Calculated properties

crystal  space group  case  method  remark  result
PdNiTe2Se2  P2/m  SL with (m, n) = (1, 1)  PET-OMat-S (machine-learned potential)  -  shear modulus (Hill average) 23.05 GPa; Young's modulus (Hill average) 60.34 GPa; highest zone-centre vibration of the computed cell 240.6 cm⁻¹
ScInB2O6  R-3  SL with (m, n) = (1, 1)  MACE-MPA-0 (machine-learned potential)  -  shear modulus (Hill average) 71.92 GPa; Young's modulus (Hill average) 186.0 GPa; highest zone-centre vibration of the computed cell 1161 cm⁻¹; Poisson's ratio (Hill average) 0.293; longitudinal speed of sound in a polycrystal 7.523 km/s; transverse speed of sound in a polycrystal 4.071 km/s
Ni3SeS  R32  SL with (m, n) = (2, 2)  PET-OMat-S (machine-learned potential)  -  shear modulus (Hill average) 45.71 GPa; Young's modulus (Hill average) 121.1 GPa; elastic constant C11 195.4 GPa; elastic constant C12 108.4 GPa; elastic constant C13 66.18 GPa; elastic constant C33 174.4 GPa
HgZnSeS  R3m  1 + 1 superlattice  MACE-MPA-0 (machine-learned potential)  -  shear modulus (Hill average) 17.54 GPa; Young's modulus (Hill average) 47.00 GPa; elastic constant C11 73.51 GPa; elastic constant C12 32.16 GPa; elastic constant C13 34.32 GPa; elastic constant C33 95.11 GPa
ordered Zn0.5Hg0.5HfO3  R-3  SL with (m, n) = (2, 2)  MACE-MPA-0 (machine-learned potential)  -  shear modulus (Hill average) 77.65 GPa; Young's modulus (Hill average) 202.9 GPa; Poisson's ratio (Hill average) 0.306; longitudinal speed of sound in a polycrystal 5.434 km/s; transverse speed of sound in a polycrystal 2.871 km/s; elastic Debye temperature 409.8 K
ZnHg2STe2  P3m1  -  PET-MAD-S 1.6 (machine-learned potential)  -  shear modulus (Hill average) 13.42 GPa; Young's modulus (Hill average) 36.63 GPa; elastic constant C11 58.78 GPa; elastic constant C12 35.24 GPa; elastic constant C13 33.43 GPa; elastic constant C33 89.09 GPa
NiPdAgSn  P4/mmm  SL with (m, n) = (2, 2)  SevenNet-l3i5 (machine-learned potential)  doubtful: it relaxed to a cell whose proportions differ from the given one's by over 8%  shear modulus (Hill average) 27.41 GPa; Young's modulus (Hill average) 76.81 GPa
Li2SrTaNbO7  P4/mmm  SL with (m, n) = (2, 2)  SevenNet-0 (machine-learned potential)  -  shear modulus (Hill average) 65.50 GPa; Young's modulus (Hill average) 161.2 GPa
LaLuTa2O8  C2  SL with (m, n) = (1, 1)  SevenNet-0 (machine-learned potential)  -  shear modulus (Hill average) 56.61 GPa; Young's modulus (Hill average) 149.5 GPa; highest zone-centre vibration of the computed cell 778.5 cm⁻¹; Poisson's ratio (Hill average) 0.320; longitudinal speed of sound in a polycrystal 5.011 km/s; transverse speed of sound in a polycrystal 2.576 km/s
NbWGe2Si2  Cmmm  -  PET-OMat-S (machine-learned potential)  -  shear modulus (Hill average) 125.4 GPa; Young's modulus (Hill average) 301.7 GPa; highest zone-centre vibration of the computed cell 334.7 cm⁻¹; Poisson's ratio (Hill average) 0.203; longitudinal speed of sound in a polycrystal 6.192 km/s; transverse speed of sound in a polycrystal 3.780 km/s
ordered ZnTe0.25Se0.25S0.5  P-4m2  SL with (m, n) = (1, 1)  Stillinger-Weber (force field)  -  shear modulus (Hill average) 35.17 GPa; Young's modulus (Hill average) 93.41 GPa; elastic constant C11 153.2 GPa; elastic constant C12 59.39 GPa; elastic constant C13 70.35 GPa; elastic constant C33 112.7 GPa
ordered Cs0.5Rb0.5O  Pmmm  SL with (m, n) = (2, 2)  MACE-MPA-0+D3(BJ) (machine-learned potential)  -  shear modulus (Hill average) 6.41 GPa; Young's modulus (Hill average) 17.65 GPa; Poisson's ratio (Hill average) 0.378; longitudinal speed of sound in a polycrystal 2.790 km/s; transverse speed of sound in a polycrystal 1.236 km/s; elastic Debye temperature 142.4 K
TaSnC2  P3m1  SL with (m, n) = (2, 2)  SevenNet-0 (machine-learned potential)  -  shear modulus (Hill average) 42.42 GPa; Young's modulus (Hill average) 116.9 GPa; highest zone-centre vibration of the computed cell 612.9 cm⁻¹
Co2Pt2CuNi  Pmm2  SL with (m, n) = (1, 1)  EAM (force field)  -  shear modulus (Hill average) 54.32 GPa; Young's modulus (Hill average) 149.2 GPa
In2AlGaO6  R3  1 + 1 superlattice  GGA-PBE  -  shear modulus (Hill average) 79.14 GPa; Young's modulus (Hill average) 204.2 GPa; highest zone-centre vibration of the computed cell 629.1 cm⁻¹; Poisson's ratio (Hill average) 0.290; longitudinal speed of sound in a polycrystal 6.492 km/s; transverse speed of sound in a polycrystal 3.529 km/s
ordered In0.5Ga0.5AlO3  Pm  SL with (m, n) = (2, 2)  SevenNet-0 (machine-learned potential)  -  shear modulus (Hill average) 40.98 GPa; Young's modulus (Hill average) 112.4 GPa; Poisson's ratio (Hill average) 0.371; longitudinal speed of sound in a polycrystal 6.326 km/s; transverse speed of sound in a polycrystal 2.863 km/s; elastic Debye temperature 430.7 K
ordered Cs0.5Rb0.5AuTe  P2/m  SL with (m, n) = (2, 2)  PET-OMat-S (machine-learned potential)  doubtful: it relaxed to a cell whose proportions differ from the given one's by over 8%  shear modulus (Hill average) 3.34 GPa; Young's modulus (Hill average) 8.96 GPa
Pb2CSi  P-4m2  -  PET-OMAD-S (machine-learned potential)  -  shear modulus (Hill average) 28.26 GPa; Young's modulus (Hill average) 73.62 GPa; elastic constant C11 104.3 GPa; elastic constant C12 32.49 GPa; elastic constant C13 50.02 GPa; elastic constant C33 85.56 GPa
Cu6GaSn  P-6m2  SL with (m, n) = (1, 1)  SevenNet-0 (machine-learned potential)  -  shear modulus (Hill average) 22.20 GPa; Young's modulus (Hill average) 62.65 GPa; highest zone-centre vibration of the computed cell 215.5 cm⁻¹
ordered PdGe0.5Si0.5  Pmc21  -  PET-OMAD-S (machine-learned potential)  -  shear modulus (Hill average) 52.46 GPa; Young's modulus (Hill average) 140.6 GPa; highest zone-centre vibration of the computed cell 344.5 cm⁻¹; Poisson's ratio (Hill average) 0.340; longitudinal speed of sound in a polycrystal 5.025 km/s; transverse speed of sound in a polycrystal 2.473 km/s
Nb4AlGaC2  P-6m2  1 + 1 superlattice  PET-OMat-S (machine-learned potential)  -  shear modulus (Hill average) 97.13 GPa; Young's modulus (Hill average) 244.0 GPa; highest zone-centre vibration of the computed cell 629.2 cm⁻¹
InGaPAs  Pmm2  3 + 3 superlattice  PET-OMAD-S (machine-learned potential)  -  shear modulus (Hill average) 32.62 GPa; Young's modulus (Hill average) 83.70 GPa; Poisson's ratio (Hill average) 0.283; Vickers hardness (empirical estimate) 4.926 GPa; longitudinal speed of sound in a polycrystal 4.631 km/s; transverse speed of sound in a polycrystal 2.548 km/s
ordered AlAs0.5P0.5  R3m  SL with (m, n) = (2, 2)  SevenNet-0 (machine-learned potential)  -  shear modulus (Hill average) 35.40 GPa; Young's modulus (Hill average) 92.35 GPa; Poisson's ratio (Hill average) 0.304; Vickers hardness (empirical estimate) 5.345 GPa; longitudinal speed of sound in a polycrystal 6.474 km/s; transverse speed of sound in a polycrystal 3.433 km/s
RhNiCu  Imm2  -  PET-OMat-S (machine-learned potential)  -  shear modulus (Hill average) 69.20 GPa; Young's modulus (Hill average) 184.8 GPa; highest zone-centre vibration of the computed cell 234.4 cm⁻¹; Poisson's ratio (Hill average) 0.335; longitudinal speed of sound in a polycrystal 5.268 km/s; transverse speed of sound in a polycrystal 2.623 km/s
TiPtSe2Te2  P3m1  1 + 1 superlattice  PET-MAD-S 1.6 (machine-learned potential)  -  shear modulus (Hill average) 18.32 GPa; Young's modulus (Hill average) 46.16 GPa; elastic constant C11 91.80 GPa; elastic constant C12 26.95 GPa; elastic constant C13 16.52 GPa; elastic constant C33 30.31 GPa
Co2NiPtGe2Si2  P4mm  2 + 2 superlattice  PET-OMat-S (machine-learned potential)  -  shear modulus (Hill average) 55.99 GPa; Young's modulus (Hill average) 151.2 GPa; elastic constant C11 188.3 GPa; elastic constant C12 166.0 GPa; elastic constant C13 125.6 GPa; elastic constant C33 316.5 GPa
PdCd2Zn  Pmm2  -  PET-MAD-S 1.6 (machine-learned potential)  -  shear modulus (Hill average) 23.38 GPa; Young's modulus (Hill average) 64.48 GPa; highest zone-centre vibration of the computed cell 183.1 cm⁻¹
BInP2  P-4m2  -  PET-MAD-S 1.6 (machine-learned potential)  -  shear modulus (Hill average) 58.20 GPa; Young's modulus (Hill average) 146.7 GPa; elastic constant C11 176.2 GPa; elastic constant C12 45.27 GPa; elastic constant C13 69.02 GPa; elastic constant C33 205.8 GPa
TiWCo4Al2  P4/mmm  SL with (m, n) = (1, 1)  PET-OMat-S (machine-learned potential)  -  shear modulus (Hill average) 86.39 GPa; Young's modulus (Hill average) 224.5 GPa; elastic constant C11 320.8 GPa; elastic constant C12 115.6 GPa; elastic constant C13 141.6 GPa; elastic constant C33 244.9 GPa
CoNiAgCuSn4  P2/m  SL with (m, n) = (1, 1)  PET-OMat-S (machine-learned potential)  -  shear modulus (Hill average) 24.89 GPa; Young's modulus (Hill average) 68.04 GPa; highest zone-centre vibration of the computed cell 242.2 cm⁻¹
ordered GeS0.5Se0.5  Cm  -  PET-MAD-S 1.6 (machine-learned potential)  doubtful: it relaxed to a cell whose proportions differ from the given one's by over 8%  shear modulus (Hill average) 19.51 GPa; Young's modulus (Hill average) 47.48 GPa; highest zone-centre vibration of the computed cell 241.7 cm⁻¹; Poisson's ratio (Hill average) 0.217; longitudinal speed of sound in a polycrystal 3.377 km/s; transverse speed of sound in a polycrystal 2.030 km/s
HfSSe  P3m1  -  PBE+D3(BJ)  -  shear modulus (Hill average) 27.56 GPa; Young's modulus (Hill average) 66.72 GPa; elastic constant C11 132.9 GPa; elastic constant C12 25.63 GPa; elastic constant C13 8.74 GPa; elastic constant C33 44.98 GPa